First-principles data

Neutral tin on the tantalum site in S₂Se₂SnTa (space group P3̄m1) (24-atom supercell, elemental reference states) was studied in LDA (remark: doubtful: it includes the strain energy of another functional's geometry), where its defect formation enthalpy ΔH_f equals 1.76 eV.

Within r²SCAN+rVV10, the CdHgS₂(010) surface (space group Pmc2₁) (21.5 Å thick film) is found to have a γ_surf of 0.35 J m-2.